Calculated properties

| crystal | symmetry | theory | remark | result |
|---|---|---|---|---|
| CaScAu4Zn2 | R-3m | DFT-r2SCAN | - | single-crystal elastic constant C11 142 GPa; single-crystal elastic constant C12 83.5 GPa; single-crystal elastic constant C13 58.2 GPa; single-crystal elastic constant C33 65.9 GPa; single-crystal elastic constant C44 28.9 GPa; single-crystal elastic constant C14 -16.4 GPa |
| triclinic C7H8N6O2S | P-1, No. 2 | r2SCAN+rVV10 | - | single-crystal elastic constant C24 0.2 GPa; single-crystal elastic constant C25 -1.8 GPa; single-crystal elastic constant C26 -1.4 GPa; single-crystal elastic constant C34 3.0 GPa; single-crystal elastic constant C35 -11.2 GPa; single-crystal elastic constant C36 0.5 GPa |
| triclinic C10H4Cl2N2S | P-1, No. 2 | r2SCAN+rVV10 | - | single-crystal elastic constant C24 -1.6 GPa; single-crystal elastic constant C25 -1.1 GPa; single-crystal elastic constant C26 -0.4 GPa; single-crystal elastic constant C34 0.9 GPa; single-crystal elastic constant C35 -2.3 GPa; single-crystal elastic constant C36 0.3 GPa |
| monoclinic Mo2YCsO8 | P2/c, No. 13 | DFT-r2SCAN | - | single-crystal elastic constant C46 3.9 GPa |
| Ti2Rh2Zn3 | C2/m | DFT-r2SCAN | - | single-crystal elastic constant C44 40.7 GPa; single-crystal elastic constant C55 41.5 GPa; single-crystal elastic constant C66 53.2 GPa; single-crystal elastic constant C15 18.3 GPa; single-crystal elastic constant C25 25.8 GPa; single-crystal elastic constant C35 23.2 GPa |
| CaBi2ZrO6 | R3 | DFT-r2SCAN | - | single-crystal elastic constant C15 -11.2 GPa |
| Na2Mn(SO4)2 | C2/c | r2SCAN+U | - | single-crystal elastic constant C44 27.4 GPa; single-crystal elastic constant C55 24.2 GPa; single-crystal elastic constant C66 36.4 GPa; single-crystal elastic constant C15 12.5 GPa; single-crystal elastic constant C25 3.6 GPa; single-crystal elastic constant C35 10.5 GPa |
| Sc2ZrAl | P4/mmm | DFT-r2SCAN | - | single-crystal elastic constant C11 137 GPa; single-crystal elastic constant C12 31.4 GPa; single-crystal elastic constant C13 67.5 GPa; single-crystal elastic constant C33 95.8 GPa; single-crystal elastic constant C44 83.4 GPa; single-crystal elastic constant C66 54.5 GPa |
| triclinic Bi2CaF12 | P-1, No. 2 | r2SCAN+rVV10 | - | single-crystal elastic constant C45 -0.4 GPa; single-crystal elastic constant C46 -3.6 GPa; single-crystal elastic constant C56 4.4 GPa |
| alpha-Bi2O3 | P21/c | DFT-r2SCAN | - | single-crystal elastic constant C44 23.7 GPa; single-crystal elastic constant C55 35.7 GPa; single-crystal elastic constant C66 45.1 GPa; single-crystal elastic constant C15 11.9 GPa; single-crystal elastic constant C25 3.8 GPa; single-crystal elastic constant C35 12.1 GPa |
| monoclinic Sb2AsS2 | C2/m, No. 12 | r2SCAN+rVV10 | - | single-crystal elastic constant C44 43.0 GPa; single-crystal elastic constant C55 11.9 GPa; single-crystal elastic constant C66 18.2 GPa; single-crystal elastic constant C15 -0.8 GPa; single-crystal elastic constant C25 -2.1 GPa; single-crystal elastic constant C35 -2.1 GPa |
| triclinic FeSi4P4 | P1, No. 1 | DFT-r2SCAN | - | single-crystal elastic constant C44 96.7 GPa; single-crystal elastic constant C55 123 GPa; single-crystal elastic constant C66 117 GPa; single-crystal elastic constant C14 -7.0 GPa; single-crystal elastic constant C15 4.6 GPa; single-crystal elastic constant C16 7.4 GPa |
| monoclinic LiSb3O8 | P2_1/c, No. 14 | DFT-r2SCAN | - | single-crystal elastic constant C44 108 GPa; single-crystal elastic constant C55 85.1 GPa; single-crystal elastic constant C66 147 GPa; single-crystal elastic constant C15 -23.4 GPa; single-crystal elastic constant C25 15.8 GPa; single-crystal elastic constant C35 -29.4 GPa |
| Y2Rh3Ir2B4 | Fmmm | DFT-r2SCAN | - | single-crystal elastic constant C11 421 GPa; single-crystal elastic constant C12 108 GPa; single-crystal elastic constant C13 114 GPa; single-crystal elastic constant C22 324 GPa; single-crystal elastic constant C23 145 GPa; single-crystal elastic constant C33 416 GPa |
| α-niobyl phosphate | - | DFT-r2SCAN | - | single-crystal elastic constant C11 213 GPa; single-crystal elastic constant C12 -35.5 GPa; single-crystal elastic constant C13 23.3 GPa; single-crystal elastic constant C33 105 GPa; single-crystal elastic constant C44 42.6 GPa; single-crystal elastic constant C66 63.2 GPa |
| monoclinic Ba12P5N2 | C2/m, No. 12 | r2SCAN+rVV10 | - | single-crystal elastic constant C46 2.8 GPa |
| monoclinic CuYCaTe3 | P2_1/m, No. 11 | r2SCAN+rVV10 | - | single-crystal elastic constant C11 55.1 GPa; single-crystal elastic constant C12 24.7 GPa; single-crystal elastic constant C13 39.1 GPa; single-crystal elastic constant C22 98.2 GPa; single-crystal elastic constant C23 25.6 GPa; single-crystal elastic constant C33 51.6 GPa |
| triclinic C10H16CaCuO10 | P-1, No. 2 | r2SCAN+rVV10 | - | single-crystal elastic constant C11 31.7 GPa; single-crystal elastic constant C12 7.3 GPa; single-crystal elastic constant C13 14.2 GPa; single-crystal elastic constant C22 43.9 GPa; single-crystal elastic constant C23 21.7 GPa; single-crystal elastic constant C33 47.0 GPa |
| trigonal Ir2NiF9 | P321, No. 150 | r2SCAN+U | - | single-crystal elastic constant C11 63.3 GPa; single-crystal elastic constant C12 6.6 GPa; single-crystal elastic constant C13 43.7 GPa; single-crystal elastic constant C33 127 GPa; single-crystal elastic constant C44 48.3 GPa; single-crystal elastic constant C14 -23.5 GPa |
| monoclinic Al12InMg16 | Cm, No. 8 | DFT-r2SCAN | - | single-crystal elastic constant C11 100 GPa; single-crystal elastic constant C12 29.8 GPa; single-crystal elastic constant C13 31.6 GPa; single-crystal elastic constant C22 89.2 GPa; single-crystal elastic constant C23 46.9 GPa; single-crystal elastic constant C33 82.7 GPa |
| MnAu4Zn3 | P4/mmm | DFT-r2SCAN | - | single-crystal elastic constant C11 141 GPa; single-crystal elastic constant C12 124 GPa; single-crystal elastic constant C13 128 GPa; single-crystal elastic constant C33 139 GPa; single-crystal elastic constant C44 54.8 GPa; single-crystal elastic constant C66 57.4 GPa |
| monoclinic SrPtS2O8 | C2/m, No. 12 | DFT-r2SCAN | elastically unstable | single-crystal elastic constant C46 -1.5 GPa |
| monoclinic Mo7W5 | C2/m, No. 12 | DFT-r2SCAN | - | single-crystal elastic constant C46 0.0 GPa |
| monoclinic ZrSc2Cs2S6 | C2/m, No. 12 | r2SCAN+rVV10 | - | single-crystal elastic constant C46 7.6 GPa |